Computed values

DD-PBE0 on HSE06 geometries predicts that the point defect Fe_i in 4H-SiC (4H polytype, charge state 0, S = 1, approximate C_3v symmetry) has a sum of C atomic spin populations of 0.38 electrons, a sum of Fe atomic spin populations of 1.55 electrons and a sum of Si atomic spin populations of 0.06 electrons.